Calculated properties

Formula  Space group  Case  Method  Computed lowest direct band-gap energy E_dir [eV]  Elastic strain energy [meV atom⁻¹]  Shear stress σ_s [GPa]
LaNiBi  F-43m  +3.6% shear strain between [001] and [110]  HISS+SOC  0.903  2.872  1.021